Relaxed structures from a DFT study of Bi on P's site in In4AsP3 (P-43m)

They can include metastable forms and reference structures, such as a clean host or a free molecule. Learned potentials proposed many of the starting structures, and made any amorphous part.

A periodic cell (As6BiIn24P17), relaxed in r2SCAN+rVV10 with forces of up to 0.12 eV/Å left:
48
Lattice="-5.9341 -5.9341 5.9341 -5.9341 5.9341 5.9341 -5.9341 0 -11.8683" pbc="T T T"
In -7.579 1.339 -7.314
P -8.84 -2.979 -5.976
As -5.917 -0.067 -5.9
P -8.941 2.954 -5.92
In -10.2 -4.598 -4.582
In -7.427 -1.55 -4.394
In -10.374 1.497 -4.411
Bi -11.856 -2.981 -2.978
P -8.837 0.043 -2.977
P -2.956 -0.023 -2.977
P -11.858 2.967 -2.979
In -7.434 -4.443 -1.511
In -4.416 -1.504 -1.503
In -13.341 1.497 -1.548
In -7.397 1.536 -1.512
In -10.348 4.414 -1.524
In -10.199 -1.371 -1.372
P -8.841 -2.982 0.041
As -11.86 0.041 0.034
As -5.929 -0.008 -0.008
P -8.89 2.961 -0.012
In -10.339 -4.452 1.494
In -13.335 -1.561 1.473
In -7.416 -1.496 1.533
In -10.354 1.54 1.526
In -4.413 1.488 1.487
In -7.434 4.431 1.478
P -11.832 -2.985 2.933
P -5.926 2.958 2.903
P -5.951 -2.982 2.973
P -14.766 -0.069 2.958
P -3.017 -0.072 2.954
P -8.893 0.017 2.955
P -11.858 2.959 3.003
In -7.441 -4.448 4.417
In -4.45 -1.561 4.436
In -10.372 -1.497 4.375
In -7.43 1.544 4.383
In -4.42 4.382 4.365
P -8.946 -2.982 5.865
As -11.854 -0.007 5.918
As -5.923 0.045 5.873
P -8.892 2.964 5.922
As -5.929 5.865 5.87
In -7.587 -1.369 7.277
In -10.385 1.538 7.422
In -7.433 4.415 7.434
P -8.944 0.043 8.884

A periodic cell (As6BiIn24P17, charge +2, atomic moments summing to 1.3 μB), relaxed in r2SCAN+rVV10:
48
Lattice="-5.9341 -5.9341 5.9341 -5.9341 5.9341 5.9341 -5.9341 0 -11.8683" pbc="T T T"
In -7.717 1.349 -7.266
P -8.804 -2.946 -6.003
As -5.897 0.015 -5.955
As -11.859 -0.006 -5.941
P -8.991 2.992 -5.88
In -10.085 -4.576 -4.599
In -7.394 -1.517 -4.432
In -10.406 1.503 -4.381
Bi -11.868 -2.977 -2.977
P -8.825 0.045 -3.012
P -2.964 -0.021 -2.971
P -11.865 2.991 -2.973
In -13.329 1.503 -1.568
In -4.417 -1.513 -1.51
In -7.405 1.54 -1.5
In -10.344 4.425 -1.531
In -10.074 -1.323 -1.316
P -8.818 -3.006 0.046
As -11.875 -0.001 -0.003
As -5.941 -0.016 -0.016
As -0.027 0.014 0.009
P -8.902 2.967 -0.017
In -10.334 -4.433 1.519
In -13.333 -1.568 1.496
In -7.409 -1.484 1.541
In -1.517 -1.508 1.518
In -10.335 1.527 1.514
In -4.473 1.493 1.501
In -7.447 4.418 1.501
P -11.839 -2.989 2.948
P -3.048 -0.052 2.949
P -5.962 -2.983 2.978
P -14.746 -0.054 2.973
P -8.902 0.001 2.963
P -11.855 2.964 2.965
P -5.947 2.96 2.962
In -7.462 -4.433 4.411
In -4.463 -1.567 4.431
In -10.395 -1.486 4.387
In -13.326 1.491 4.425
In -7.467 1.525 4.417
In -4.47 4.421 4.416
P -8.982 -3.006 5.877
As -11.86 -0.015 5.944
P -8.899 2.972 5.943
In -7.731 -1.325 7.247
In -10.401 1.549 7.424
P -8.979 0.052 8.93

A periodic cell (As6BiIn24P17, charge +4), relaxed in r2SCAN+rVV10 with forces of up to 0.11 eV/Å left:
48
Lattice="-5.9341 -5.9341 5.9341 -5.9341 5.9341 5.9341 -5.9341 0 -11.8683" pbc="T T T"
In -7.407 1.39 -7.34
P -8.781 -2.91 -6.121
P -8.925 2.974 -6.023
As -11.819 -0.054 -5.926
As -6.041 -0.15 -5.786
In -9.96 -4.821 -5.141
In -10.346 1.532 -4.482
In -4.564 1.438 -4.375
In -7.518 -1.652 -4.295
P -11.806 3.025 -3.081
P -3.01 0.025 -2.965
P -8.816 0.122 -3.01
P -5.945 -2.964 -2.86
Bi -10.697 -3.515 -2.456
In -13.278 1.558 -1.721
In -4.405 -1.485 -1.473
In -7.397 1.622 -1.49
In -10.466 4.377 -1.415
In -10.005 -0.809 -1.06
P -9.129 -3.067 -0.134
As -5.963 0.012 -0.047
P -8.942 2.959 0.011
As -12.024 0.171 0.102
In -13.423 -1.57 1.446
In -1.578 -1.524 1.516
In -7.434 -1.42 1.522
In -4.483 1.485 1.509
In -7.531 4.407 1.544
In -10.373 1.597 1.607
P -5.972 -2.961 2.899
P -2.955 0.046 2.947
P -6.005 2.917 2.925
P -11.908 -2.888 2.951
P -8.943 0 2.968
P -15.018 0.103 3.056
In -7.466 -4.379 4.348
In -4.45 -1.494 4.323
In -4.51 4.352 4.328
In -10.406 -1.475 4.409
In -7.435 1.476 4.443
In -13.281 1.454 4.479
As -6.063 5.866 5.828
P -8.986 -3.029 5.873
P -8.909 2.943 5.923
As -11.899 -0.074 6.003
In -7.8 -1.258 7.138
In -10.402 1.525 7.395
P -8.966 0.023 8.924

A periodic cell (As6BiIn24P17, charge +4, atomic moments summing to 1.3 μB), relaxed in r2SCAN+rVV10:
48
Lattice="-5.9341 -5.9341 5.9341 -5.9341 5.9341 5.9341 -5.9341 0 -11.8683" pbc="T T T"
In -7.832 1.161 -7.141
P -8.892 -2.906 -6.031
P -8.977 3.018 -5.961
As -5.893 -0.074 -5.921
As -11.846 -0.028 -5.938
In -10.008 -4.717 -4.749
In -7.459 -1.589 -4.406
In -4.42 1.464 -4.382
In -10.424 1.564 -4.446
P -8.738 0.191 -3.114
P -5.918 -2.942 -2.952
P -2.95 -0.012 -2.972
P -11.881 3.002 -3.006
Bi -11.108 -3.452 -2.165
In -13.357 1.562 -1.582
In -10.335 4.377 -1.558
In -4.399 -1.492 -1.513
In -7.348 1.619 -1.5
In -10.059 -0.817 -1.314
P -9.091 -3.057 -0.247
As -5.942 -0.004 -0.055
As -0.065 0.014 -0.001
P -8.897 2.97 -0.022
As -11.955 0.12 0.074
In -13.302 -1.641 1.449
In -7.46 -1.416 1.485
In -4.506 1.511 1.52
In -10.334 1.585 1.541
In -7.463 4.419 1.494
P -11.786 -2.951 2.946
P -6.045 -3 2.88
P -14.722 -0.109 2.943
P -3.056 -0.065 2.91
P -8.933 0.01 2.949
P -5.984 2.957 2.956
In -4.554 -1.571 4.335
In -7.475 -4.412 4.405
In -10.372 -1.464 4.415
In -13.286 1.454 4.372
In -7.453 1.494 4.419
In -4.521 4.432 4.374
P -8.969 -3.012 5.915
As -11.875 -0.018 5.95
P -8.912 2.953 5.909
In -7.787 -1.229 7.187
In -10.396 1.542 7.399
In -7.476 4.397 7.416
P -8.978 0.06 8.948

A periodic cell (As6BiIn24P17, charge -2), relaxed in r2SCAN+rVV10 with forces of up to 0.13 eV/Å left:
48
Lattice="-5.9341 -5.9341 5.9341 -5.9341 5.9341 5.9341 -5.9341 0 -11.8683" pbc="T T T"
In -7.462 1.482 -7.476
P -8.832 -2.836 -6.005
P -8.896 2.949 -5.969
As -5.969 0.005 -5.894
In -10.325 1.504 -4.46
In -7.465 -1.466 -4.377
Bi -11.509 -3.334 -3.369
P -14.828 0.029 -2.952
P -3.009 -0.015 -2.97
P -11.808 3.027 -3.028
P -5.921 2.96 -2.966
P -5.961 -2.979 -2.947
P -8.892 0.058 -2.921
In -13.298 1.586 -1.561
In -10.361 -1.502 -1.494
In -4.467 -1.513 -1.498
In -7.444 1.556 -1.486
In -10.379 4.452 -1.451
In -7.45 -4.404 -1.429
As -11.857 0.015 0.01
As -5.967 0.002 0.007
As -0.135 0.011 -0.016
P -8.924 2.965 0.043
P -8.879 -2.929 0.071
In -15.409 0.671 0.661
In -10.364 -4.43 1.498
In -13.392 -1.51 1.52
In -1.565 -1.496 1.506
In -10.366 1.494 1.533
In -4.436 1.509 1.477
In -7.462 4.417 1.529
In -7.433 -1.497 1.569
P -5.942 2.956 2.943
P -5.951 -2.965 3.016
P -8.915 0.01 3.006
P -3.044 -0.017 2.959
P -14.779 -0.046 3.121
In -7.527 -4.41 4.423
In -10.413 -1.488 4.432
In -7.465 1.561 4.422
In -4.475 4.458 4.445
In -4.48 -1.45 4.473
P -8.965 -2.924 5.911
As -5.999 0.068 5.941
P -8.957 2.96 5.945
As -11.882 0.007 5.989
In -7.475 -1.487 7.455
In -10.375 1.504 7.487

A periodic cell (As6BiIn24P17, charge +1, atomic moments summing to 0.7 μB), relaxed in r2SCAN+rVV10:
48
Lattice="-5.9341 -5.9341 5.9341 -5.9341 5.9341 5.9341 -5.9341 0 -11.8683" pbc="T T T"
In -7.635 1.302 -7.329
P -8.846 -2.976 -5.965
As -5.909 -0.048 -5.922
P -8.935 2.957 -5.929
In -10.147 -4.628 -4.563
In -7.416 -1.545 -4.411
In -10.373 1.514 -4.413
Bi -11.86 -2.99 -2.981
P -2.959 -0.02 -2.98
P -8.805 0.072 -3.006
P -11.858 2.971 -2.98
In -4.417 -1.511 -1.52
In -13.344 1.515 -1.547
In -7.384 1.55 -1.506
In -10.342 4.403 -1.519
In -10.142 -1.303 -1.387
P -8.855 -2.99 0.003
As -11.87 0.027 0.016
As -5.929 -0.015 -0.018
P -8.885 2.959 -0.004
In -10.337 -4.445 1.492
In -13.32 -1.582 1.474
In -7.427 -1.494 1.514
In -10.343 1.53 1.521
In -4.433 1.477 1.492
In -7.43 4.427 1.495
P -11.808 -2.983 2.945
P -3.044 -0.099 2.94
P -5.925 2.954 2.924
P -5.976 -2.982 2.962
P -14.74 -0.098 2.969
P -8.893 0.004 2.956
P -11.859 2.952 2.984
In -7.446 -4.446 4.416
In -4.464 -1.582 4.434
In -10.36 -1.495 4.397
In -13.349 1.477 4.417
In -7.437 1.531 4.389
In -4.429 4.392 4.384
P -8.928 -2.991 5.903
As -11.853 -0.013 5.928
As -5.912 0.028 5.891
P -8.896 2.96 5.913
As -5.939 5.887 5.896
In -7.64 -1.302 7.293
In -10.398 1.555 7.415
In -7.439 4.405 7.43
P -8.974 0.073 8.912

A periodic cell (As6BiIn24P17, charge +3, atomic moments summing to 0.7 μB), relaxed in r2SCAN+rVV10:
48
Lattice="-5.9341 -5.9341 5.9341 -5.9341 5.9341 5.9341 -5.9341 0 -11.8683" pbc="T T T"
In -7.734 1.349 -7.272
P -8.805 -2.943 -6.006
As -5.895 0.022 -5.965
As -11.857 -0.017 -5.931
P -8.989 2.989 -5.877
In -10.065 -4.573 -4.594
In -7.394 -1.515 -4.444
In -10.411 1.513 -4.381
Bi -11.868 -2.983 -2.977
P -2.963 -0.025 -2.97
P -8.818 0.052 -3.024
P -11.865 2.996 -2.973
In -13.324 1.516 -1.566
In -4.426 -1.52 -1.527
In -7.403 1.549 -1.501
In -10.341 4.428 -1.527
In -10.052 -1.293 -1.318
P -8.826 -3.011 0.027
As -11.879 -0.014 -0.013
As -5.943 -0.021 -0.021
As -0.03 0.024 0.019
P -8.9 2.967 -0.014
In -10.331 -4.434 1.517
In -13.329 -1.578 1.498
In -7.409 -1.485 1.539
In -1.52 -1.506 1.515
In -10.331 1.527 1.513
In -4.48 1.486 1.503
In -7.437 4.412 1.519
P -11.826 -2.993 2.95
P -3.055 -0.063 2.949
P -5.973 -2.988 2.976
P -14.739 -0.065 2.973
P -8.902 -0.006 2.961
P -11.863 2.958 2.953
P -5.938 2.956 2.974
In -7.466 -4.43 4.413
In -4.469 -1.574 4.429
In -10.398 -1.484 4.388
In -13.321 1.484 4.422
In -7.469 1.525 4.417
In -4.468 4.421 4.432
P -8.975 -3.008 5.896
As -11.859 -0.02 5.949
P -8.9 2.97 5.939
In -7.752 -1.294 7.252
In -10.404 1.557 7.423
P -8.987 0.059 8.944

A periodic cell (As6BiIn24P17, charge +3, atomic moments summing to 1.9 μB), relaxed in r2SCAN+rVV10:
48
Lattice="-5.9341 -5.9341 5.9341 -5.9341 5.9341 5.9341 -5.9341 0 -11.8683" pbc="T T T"
In -7.717 1.308 -7.247
P -8.815 -2.938 -5.983
As -5.881 0.011 -5.951
As -11.856 -0.006 -5.94
P -8.983 2.99 -5.897
In -10.082 -4.623 -4.628
In -7.39 -1.517 -4.423
In -10.408 1.503 -4.385
Bi -11.865 -2.953 -2.977
P -2.964 -0.019 -2.971
P -8.814 0.053 -3.01
P -11.866 2.989 -2.971
In -13.328 1.505 -1.557
In -4.411 -1.504 -1.51
In -7.4 1.558 -1.496
In -10.339 4.412 -1.526
In -10.058 -1.318 -1.311
As -11.875 -0.004 -0.003
As -5.941 -0.016 -0.017
As -0.048 0.01 0.004
P -8.898 2.965 -0.012
P -8.81 -3.004 0.05
In -10.328 -4.431 1.525
In -13.333 -1.574 1.488
In -7.404 -1.477 1.55
In -10.327 1.522 1.514
In -4.476 1.512 1.509
In -7.452 4.425 1.503
P -11.837 -2.985 2.945
P -3.051 -0.053 2.937
P -5.962 -2.982 2.979
P -14.746 -0.054 2.983
P -8.902 -0.001 2.963
P -11.842 2.963 2.963
P -5.962 2.96 2.965
In -7.47 -4.428 4.403
In -4.466 -1.57 4.434
In -10.401 -1.477 4.377
In -13.323 1.506 4.418
In -7.474 1.52 4.418
In -4.472 4.415 4.412
P -8.989 -3.002 5.874
As -11.86 -0.016 5.944
P -8.903 2.966 5.939
In -7.744 -1.315 7.239
In -10.405 1.558 7.421
In -7.457 4.412 7.45
P -8.986 0.054 8.932

A periodic cell (As12BiIn48P35, charge +1, atomic moments summing to 0.6 μB), relaxed in r2SCAN+rVV10 with forces of up to 0.11 eV/Å left:
96
Lattice="5.9341 11.8683 5.9341 5.9341 5.9341 -11.8683 -5.9341 11.8683 -5.9341" pbc="T T T"
P 2.965 11.87 -14.833
In 1.5 16.286 -13.382
As -0.005 11.878 -11.871
P 2.966 14.845 -11.869
As 0.002 17.763 -11.83
P 3.02 20.767 -11.826
In 4.258 10.511 -10.499
In 1.467 13.42 -10.375
In 7.442 13.391 -10.356
In 4.425 16.305 -10.365
In 1.499 19.325 -10.364
In 7.445 19.309 -10.355
In -1.53 16.277 -10.336
In 4.454 22.24 -10.337
Bi 5.934 8.905 -8.899
P -2.953 11.88 -8.903
P 2.906 11.932 -8.898
P 5.935 14.85 -8.904
P 0.001 14.86 -8.893
P 2.965 17.814 -8.912
P 5.933 20.762 -8.904
P 2.964 23.743 -8.904
P 5.935 26.696 -8.901
In 1.498 10.357 -7.453
In -1.474 13.37 -7.462
In 4.43 13.391 -7.45
In 7.408 22.236 -7.469
In 1.516 16.311 -7.444
In 7.443 16.302 -7.441
In 4.423 19.313 -7.447
In 1.505 22.237 -7.445
In 4.417 25.245 -7.441
In 4.261 7.268 -7.318
In 7.617 10.515 -7.31
P -2.921 14.847 -5.962
P 8.847 20.768 -5.977
P -2.961 8.898 -5.936
P 2.922 8.9 -5.901
As 0.006 11.869 -5.933
As 5.927 11.912 -5.9
P 2.966 14.842 -5.939
P 8.902 14.841 -5.934
As 0.006 17.811 -5.94
As 5.924 17.802 -5.938
P 2.971 20.779 -5.944
In -4.259 13.208 -4.557
In 1.484 7.419 -4.397
In -1.467 10.322 -4.441
In 4.433 10.349 -4.433
In 1.514 13.377 -4.432
In 7.438 13.407 -4.404
In -1.486 16.302 -4.421
In 4.418 16.299 -4.43
In 10.364 16.283 -4.423
In 1.519 19.312 -4.443
In 7.422 19.312 -4.431
In 4.427 22.233 -4.436
P 0 2.969 -2.969
P 2.963 5.932 -2.952
P 0.012 8.901 -2.957
P 5.932 8.904 -2.964
P -2.902 11.815 -2.952
P 2.965 11.858 -2.979
P 0.011 14.836 -2.968
P 5.893 14.827 -2.959
P 8.829 17.739 -2.98
P 2.962 17.805 -2.97
P -2.898 17.873 -2.972
P 0.029 20.788 -2.994
P 5.924 20.771 -2.968
In 1.496 4.416 -1.503
In 4.425 7.447 -1.504
In -1.519 7.464 -1.526
In 1.514 10.363 -1.506
In -1.486 13.381 -1.505
In 4.404 13.361 -1.505
In 1.509 16.3 -1.504
In 7.389 16.25 -1.494
In 4.424 19.3 -1.512
In -1.454 19.365 -1.505
In 1.533 22.213 -1.535
As 0.007 5.981 -0.034
P 2.971 8.91 0.004
As 0.012 11.868 0.003
As 5.933 11.874 -0.004
P 2.961 14.834 0.002
P 8.892 14.834 0.004
As 0.004 17.81 0
As 5.925 17.801 0.008
As -0.002 23.698 -0.036
In 4.429 10.373 1.506
In 7.437 13.37 1.509
In 4.417 16.291 1.51
In 1.513 19.307 1.504
P 2.975 11.874 2.976
In 4.432 13.388 4.429

A periodic cell (As12BiIn48P35), relaxed in r2SCAN+rVV10:
96
Lattice="5.9341 11.8683 5.9341 5.9341 5.9341 -11.8683 -5.9341 11.8683 -5.9341" pbc="T T T"
In 1.502 16.297 -13.385
P 2.963 14.841 -11.873
As 0.003 17.756 -11.822
P 3.015 20.762 -11.824
In 4.277 10.5 -10.504
In 1.481 13.406 -10.377
In 7.439 13.375 -10.357
In 4.425 16.294 -10.364
In 1.504 19.313 -10.357
In 7.441 19.301 -10.359
In -1.519 16.273 -10.332
In 4.45 22.236 -10.336
Bi 5.937 8.895 -8.901
P -2.951 11.864 -8.911
P 2.915 11.913 -8.902
P 0.011 14.84 -8.901
P 5.934 14.836 -8.902
P 2.968 17.799 -8.902
P 0 20.767 -8.895
P 5.932 20.754 -8.904
P 2.968 23.742 -8.898
P 8.896 23.737 -8.903
P 5.935 26.698 -8.902
In -1.466 13.362 -7.474
In 7.413 22.23 -7.472
In 1.507 10.351 -7.447
In 4.428 13.376 -7.448
In 1.513 16.293 -7.443
In 7.443 16.292 -7.44
In 4.429 19.301 -7.444
In 1.509 22.232 -7.443
In 4.422 25.249 -7.437
In 4.273 7.296 -7.301
In 7.591 10.506 -7.301
P -2.909 14.829 -5.986
P 8.853 20.76 -5.98
As -0.009 5.933 -5.92
P 2.913 8.894 -5.88
As 0.01 11.861 -5.938
As 5.93 11.912 -5.886
P 2.969 14.831 -5.934
P 8.906 14.835 -5.93
As 0.002 17.791 -5.942
As 5.932 17.792 -5.933
P 2.972 20.764 -5.944
As 5.933 23.736 -5.941
In -4.275 13.229 -4.574
In 1.478 7.427 -4.385
In -1.472 10.331 -4.441
In 4.428 10.352 -4.425
In 1.509 13.371 -4.428
In 7.439 13.409 -4.394
In -1.501 16.29 -4.426
In 4.422 16.292 -4.428
In 10.363 16.294 -4.421
In 1.516 19.294 -4.449
In 7.434 19.306 -4.426
In 4.431 22.224 -4.44
P 2.962 5.925 -2.956
P 0.002 8.903 -2.953
P -2.912 11.816 -2.967
P 2.962 11.856 -2.967
P 0.006 14.832 -2.966
P 8.842 17.743 -2.964
P 2.966 17.797 -2.97
P -2.91 17.852 -2.969
P 0.025 20.766 -3.002
P 5.931 20.763 -2.969
P 5.9 14.828 -2.947
In 1.501 4.413 -1.505
In 4.425 7.438 -1.506
In -1.521 7.467 -1.529
In 1.508 10.359 -1.501
In -1.5 13.376 -1.51
In 4.408 13.361 -1.501
In 1.507 16.296 -1.505
In 7.396 16.264 -1.489
In -1.466 19.35 -1.509
In 4.427 19.3 -1.511
In 1.524 22.204 -1.546
As -0.001 23.682 -0.051
As 0.002 5.974 -0.044
P 2.967 8.896 0.003
As 0.001 11.863 0.002
As 5.933 11.864 -0.002
P 2.959 14.829 0.004
P 8.895 14.832 0.008
As 0.002 17.805 0.001
P 2.973 20.765 -0.007
In 4.429 10.358 1.502
In 7.44 13.366 1.508
In 4.417 16.291 1.509
In 1.511 19.312 1.5
P 2.971 11.859 2.968
P 5.932 14.829 2.963
In 4.429 13.375 4.422

A periodic cell (As6BiIn24P17, charge +1, net moment 1 μB), relaxed in HSE06:
48
Lattice="-5.9341 -5.9341 5.9341 -5.9341 5.9341 5.9341 -5.9341 0 -11.8683" pbc="T T T"
In -7.631 1.309 -7.346
P -8.853 -2.975 -5.957
As -5.912 -0.038 -5.932
P -8.929 2.956 -5.937
In -10.152 -4.623 -4.548
In -7.408 -1.544 -4.412
In -10.373 1.519 -4.415
Bi -11.858 -2.996 -2.981
P -2.958 -0.017 -2.98
P -8.806 0.072 -3.014
P -11.859 2.972 -2.98
In -4.415 -1.507 -1.516
In -13.343 1.519 -1.544
In -7.384 1.549 -1.507
In -10.345 4.404 -1.521
In -10.143 -1.306 -1.403
P -8.862 -2.988 -0.005
As -11.87 0.017 0.005
As -5.931 -0.013 -0.016
P -8.887 2.959 -0.008
In -10.338 -4.445 1.491
In -13.316 -1.586 1.476
In -7.432 -1.496 1.511
In -10.347 1.525 1.513
In -4.435 1.48 1.495
In -7.434 4.428 1.491
P -11.805 -2.983 2.948
P -3.043 -0.101 2.94
P -5.931 2.953 2.924
P -5.978 -2.985 2.96
P -14.74 -0.099 2.968
P -8.891 0.008 2.955
P -11.852 2.952 2.984
In -7.446 -4.445 4.418
In -4.468 -1.585 4.432
In -10.353 -1.495 4.399
In -13.348 1.48 4.414
In -7.434 1.526 4.397
In -4.439 4.39 4.387
P -8.921 -2.988 5.913
As -11.853 -0.013 5.925
As -5.91 0.018 5.904
P -8.895 2.96 5.916
As -5.936 5.897 5.904
In -7.639 -1.305 7.31
In -10.398 1.549 7.416
In -7.436 4.405 7.429
P -8.976 0.071 8.923

A periodic cell (As6BiIn24P17), relaxed in HSE06 with forces of up to 0.16 eV/Å left:
48
Lattice="-5.9341 -5.9341 5.9341 -5.9341 5.9341 5.9341 -5.9341 0 -11.8683" pbc="T T T"
In -7.561 1.355 -7.33
P -8.849 -2.98 -5.968
As -5.92 -0.063 -5.899
P -8.935 2.953 -5.926
In -10.218 -4.58 -4.562
In -7.426 -1.552 -4.393
In -10.372 1.5 -4.414
In -13.365 4.417 -4.435
Bi -11.86 -2.975 -2.988
P -8.846 0.035 -2.979
P -2.957 -0.023 -2.981
P -11.858 2.966 -2.981
In -7.436 -4.443 -1.514
In -4.415 -1.503 -1.501
In -13.344 1.502 -1.546
In -7.402 1.532 -1.516
In -10.352 4.417 -1.525
In -10.215 -1.388 -1.389
P -8.846 -2.98 0.036
As -11.862 0.035 0.025
As -5.931 -0.006 -0.007
P -8.891 2.964 -0.015
In -10.342 -4.448 1.494
In -13.335 -1.562 1.475
In -7.42 -1.498 1.532
In -10.357 1.537 1.518
In -4.413 1.49 1.488
In -7.433 4.431 1.476
P -11.834 -2.983 2.938
P -5.928 2.957 2.906
P -5.951 -2.983 2.972
P -14.771 -0.067 2.953
P -3.009 -0.065 2.955
P -8.892 0.02 2.956
P -11.854 2.957 3.003
In -7.441 -4.449 4.416
In -4.446 -1.56 4.431
In -10.365 -1.5 4.38
In -7.424 1.538 4.391
In -4.424 4.384 4.368
P -8.935 -2.981 5.874
As -11.853 -0.005 5.914
As -5.919 0.034 5.881
P -8.892 2.962 5.923
As -5.928 5.874 5.877
In -7.568 -1.386 7.296
In -10.382 1.532 7.426
P -8.937 0.035 8.887

A periodic cell (As6BiIn24P17, charge +2, net moment 2 μB), relaxed in HSE06:
48
Lattice="-5.9341 -5.9341 5.9341 -5.9341 5.9341 5.9341 -5.9341 0 -11.8683" pbc="T T T"
In -7.726 1.347 -7.269
P -8.805 -2.942 -5.998
As -5.899 0.023 -5.964
As -11.855 -0.019 -5.926
P -8.992 2.993 -5.883
In -10.075 -4.58 -4.598
In -7.385 -1.517 -4.43
In -10.407 1.507 -4.379
Bi -11.866 -2.982 -2.979
P -8.82 0.048 -3.018
P -2.964 -0.018 -2.971
P -11.867 2.994 -2.973
In -13.327 1.507 -1.567
In -4.417 -1.508 -1.507
In -7.403 1.542 -1.499
In -10.345 4.422 -1.529
In -10.057 -1.319 -1.319
P -8.818 -3.008 0.043
As -11.877 -0.016 -0.015
As -5.942 -0.013 -0.013
As -0.028 0.023 0.018
P -8.9 2.97 -0.017
In -10.335 -4.432 1.518
In -13.332 -1.573 1.498
In -7.412 -1.484 1.542
In -1.518 -1.51 1.517
In -10.336 1.521 1.504
In -4.478 1.496 1.506
In -7.447 4.424 1.499
P -11.838 -2.988 2.95
P -3.049 -0.053 2.948
P -5.964 -2.984 2.975
P -14.746 -0.057 2.975
P -8.903 0.005 2.963
P -11.845 2.962 2.963
P -5.956 2.96 2.965
In -7.462 -4.431 4.411
In -4.466 -1.571 4.428
In -10.392 -1.486 4.386
In -13.323 1.495 4.42
In -7.463 1.518 4.425
In -4.479 4.42 4.417
P -8.982 -3.007 5.882
As -11.86 -0.012 5.939
P -8.9 2.971 5.941
In -7.746 -1.321 7.252
In -10.401 1.547 7.423
P -8.983 0.055 8.938

A periodic cell (As6BiIn24P17, charge +4, net moment 2 μB), relaxed in HSE06 with forces of up to 0.10 eV/Å left:
48
Lattice="-5.9341 -5.9341 5.9341 -5.9341 5.9341 5.9341 -5.9341 0 -11.8683" pbc="T T T"
In -7.857 1.146 -7.127
P -8.891 -2.918 -6.027
P -8.98 3.017 -5.955
As -5.906 -0.075 -5.925
In -10.012 -4.744 -4.775
In -7.462 -1.594 -4.4
In -4.432 1.451 -4.378
In -10.431 1.564 -4.44
P -8.751 0.18 -3.11
P -5.918 -2.936 -2.95
P -2.956 -0.017 -2.972
P -11.883 3.004 -3.002
Bi -11.011 -3.532 -2.066
In -13.359 1.556 -1.595
In -10.339 4.375 -1.555
In -4.4 -1.497 -1.506
In -7.356 1.623 -1.513
In -10.018 -0.836 -1.275
P -9.083 -3.075 -0.237
As -5.941 0.009 -0.063
As -0.072 0.002 -0.021
P -8.899 2.973 -0.024
As -11.951 0.113 0.059
In -13.299 -1.632 1.448
In -7.414 -1.357 1.548
In -4.503 1.515 1.516
In -10.352 1.591 1.53
In -7.462 4.433 1.482
P -11.792 -2.952 2.935
P -6.041 -2.998 2.891
P -14.737 -0.104 2.935
P -3.062 -0.068 2.91
P -5.985 2.968 2.936
P -8.948 0.034 2.961
In -4.549 -1.578 4.349
In -7.484 -4.412 4.399
In -10.381 -1.473 4.405
In -13.287 1.456 4.354
In -7.448 1.523 4.41
In -4.518 4.424 4.364
P -8.97 -3.006 5.908
As -11.876 -0.011 5.935
As -5.914 -0.01 5.913
P -8.909 2.96 5.916
In -7.806 -1.199 7.144
In -10.407 1.55 7.394
In -7.472 4.402 7.421
P -8.983 0.058 8.932

A periodic cell (As6BiIn24P17, charge -2), relaxed in HSE06 with forces of up to 0.17 eV/Å left:
48
Lattice="-5.9341 -5.9341 5.9341 -5.9341 5.9341 5.9341 -5.9341 0 -11.8683" pbc="T T T"
In -7.452 1.498 -7.481
P -8.838 -2.827 -5.996
P -8.895 2.946 -5.966
As -5.96 0.01 -5.913
In -10.331 1.506 -4.454
In -13.397 -1.499 -4.399
In -7.453 -1.464 -4.384
Bi -11.514 -3.311 -3.341
P -14.824 0.029 -2.958
P -3.012 -0.013 -2.973
P -11.821 3.009 -3.016
P -5.962 -2.975 -2.936
P -8.898 0.045 -2.927
In -10.373 -1.51 -1.508
In -4.463 -1.509 -1.492
In -13.318 1.58 -1.545
In -7.443 1.55 -1.501
In -10.377 4.44 -1.458
In -7.45 -4.413 -1.431
As -11.858 0.012 0.001
As -5.97 0.006 0.01
As -0.137 -0.004 -0.024
P -8.917 2.956 0.041
P -8.889 -2.928 0.054
In -15.439 0.695 0.686
In -10.367 -4.427 1.493
In -13.398 -1.501 1.511
In -1.56 -1.503 1.508
In -10.377 1.498 1.532
In -4.432 1.514 1.484
In -7.46 4.42 1.527
In -7.443 -1.501 1.564
P -5.933 2.966 2.944
P -11.86 -2.969 2.953
P -5.96 -2.96 3.021
P -8.915 0.016 3.003
P -3.028 -0.008 2.959
P -14.784 -0.05 3.122
In -7.527 -4.415 4.427
In -10.408 -1.495 4.424
In -7.452 1.558 4.421
In -4.472 -1.451 4.464
P -8.956 -2.92 5.917
As -5.995 0.053 5.947
P -8.952 2.953 5.945
As -11.87 0.004 5.987
In -10.379 1.511 7.494
In -10.393 -1.472 10.382

A periodic cell (As6BiIn24P17, charge +3, net moment 1 μB), relaxed in HSE06:
48
Lattice="-5.9341 -5.9341 5.9341 -5.9341 5.9341 5.9341 -5.9341 0 -11.8683" pbc="T T T"
In -7.748 1.338 -7.27
P -8.807 -2.94 -6.001
As -5.892 0.033 -5.974
As -11.85 -0.029 -5.917
P -8.99 2.992 -5.881
In -10.05 -4.586 -4.596
In -7.387 -1.515 -4.443
In -10.411 1.518 -4.379
Bi -11.868 -2.996 -2.98
P -2.965 -0.022 -2.97
P -8.811 0.057 -3.033
P -11.866 3 -2.973
In -13.324 1.52 -1.567
In -4.425 -1.516 -1.524
In -7.401 1.55 -1.498
In -10.34 4.422 -1.527
In -10.029 -1.282 -1.317
P -8.826 -3.014 0.023
As -11.885 -0.028 -0.026
As -5.943 -0.018 -0.019
As -0.036 0.034 0.03
P -8.897 2.97 -0.013
In -10.331 -4.432 1.519
In -13.329 -1.583 1.501
In -7.411 -1.483 1.539
In -1.523 -1.512 1.515
In -10.329 1.522 1.503
In -4.486 1.488 1.508
In -7.439 4.419 1.516
P -3.057 -0.063 2.945
P -11.854 2.957 2.95
P -11.826 -2.993 2.953
P -5.975 -2.989 2.972
P -14.738 -0.068 2.978
P -8.903 -0.003 2.962
P -5.947 2.957 2.977
In -7.467 -4.429 4.41
In -4.471 -1.579 4.425
In -10.394 -1.485 4.39
In -13.314 1.486 4.417
In -7.469 1.519 4.425
In -4.477 4.422 4.433
P -8.973 -3.013 5.902
As -11.858 -0.018 5.945
P -8.903 2.97 5.938
In -7.772 -1.284 7.251
In -10.404 1.555 7.421
P -8.992 0.064 8.953
